{"formula": "AlHCl* → AlCl* + H* on the Al-terminated D0₂₃ ZrAl3(110) surface", "xc": "harmonic transition-state theory on rev-vdW-DF2", "remark": "this method missed its lab check on barriers", "200 °C forward rate constant, log10(k/s⁻¹)": 11.0, "300 °C forward rate constant, log10(k/s⁻¹)": 11.4, "400 °C forward rate constant, log10(k/s⁻¹)": 11.8, "lg(k_rev/s⁻¹) at 300 °C, site-normalised, unit coverages": 11.9}